Formula & Space group & System & Functional & Remark & Average electron effective mass [mₑ] & lab value \\
\hline
TaScSr$_{2}$O$_{6}$ & C2/c & - & DFT-PBEsol & - & 0.67 & - \\
Sc2S2Se & P-3m1 & - & LAK & - & 1.30 & - \\
SnGeSi10 & Cm & -2% biaxial strain in the (100) plane & AM05 & doubtful: the gap is so narrow that the bands may be inverted & 0.31 & - \\
zincblende cadmium sulphide & - & biaxially strained by +1.5% in the (110) plane, cell otherwise fixed & DFT-PBE & - & 0.12 & unstrained CdS (phase not stated): electron mass = 0.21 m_e (averaged effective mass) \\
TiSi3O8 & Immm & - & DFT-PBE & - & 1.56 & - \\
ScAlN2 & R-3m & +3% uniaxial strain along [11-20] & DFT-r2SCAN & doubtful & 0.40 & - \\
Bi$_{2}$LuO$_{4}$Cl & P4/mmm & - & DFT-PBE & - & 0.26 & - \\
ScAlO$_{3}$ (scandium aluminate) & R32 & +1% [0001] uniaxial strain & DFT-PBEsol & doubtful & 1.81 & - \\
Sn2ZrTiO6 & Amm2 & - & WC & doubtful: it relaxed to a cell whose proportions differ from the given one's by over 8% & 0.29 & - \\
Pb4SnTe5 & R-3m & - & DFT-PBEsol & doubtful & 0.12 & - \\
Sb2SSeI2 & - & sheet, +3% biaxial strain in its plane & PBE+D3(BJ) & - & 0.42 & - \\
Ba$_{3}$ICl$_{5}$ & - & isolated sheet, with the lattice vectors of Pb$_{3}$ICl$_{5}$ & RPBE & - & 0.78 & - \\
InNa$_{5}$S$_{4}$ & P2$_{1}$/m & - & DFT-PBEsol & - & 0.27 & - \\
SnTi$_{2}$Ba$_{3}$O$_{9}$ & Cmmm & at 2.5 GPa & PBEsol+U & doubtful & 1.39 & - \\
PdNa$_{2}$C$_{2}$ & P$\bar{3}$m1 & - & DFT-PBEsol & - & 0.21 & - \\
AlGa$_{2}$PAs$_{2}$ & Imm2 & - & PBEsol+D3 & - & 0.07 & - \\